Simulation summary

We ran r2SCAN+rVV10 on a shorted capacitor of tetragonal (P4mm) BaTiO3 (001) between Pt(001) electrodes (17 cation planes thick, ending in BaO, at -2% biaxial strain, fcc Pt strained to fit the film, abrupt single-domain model) (remark: not checked against measurements) and found that its E_⊥ in the film (normal to the film plane, negative if opposing P) is 1.4 MV/cm. We ran LDA on r2SCAN+rVV10 geometries on tetragonal (P4mm) PbTiO3(001) sandwiched between short-circuited Cu(001) electrodes (17 cation planes thick, ending in PbO, fcc Cu strained to fit the film, abrupt single-domain model) (remark: not checked against measurements; the electrode is strained by up to 8.7%; a band edge is near the Fermi level in r2SCAN+rVV10, so carriers may spill into the film) and found that its E_⊥ in the film (normal to the film plane, negative if opposing P) is -3.2 MV/cm.